Within PET-OMat-S (machine-learned potential), PbSn$_{3}$SeS$_{3}$ (space group Amm2, No. 38) (remark: doubtful: the cell and its end members may not have kept one structure) is found to have an alloy formation enthalpy from the Cmmm parent compounds PbSn$_{3}$Se$_{4}$ and PbSn$_{3}$S$_{4}$ of 3.897 meV per atom.

PbSn$_{3}$Se$_{3}$S (space group Amm2, No. 38) was studied in HSE06 (remark: doubtful: it includes the strain energy of another functional's geometry), where its alloy formation enthalpy from the Cmmm parent compounds PbSn$_{3}$Se$_{4}$ and PbSn$_{3}$S$_{4}$ equals -7.100 meV per atom.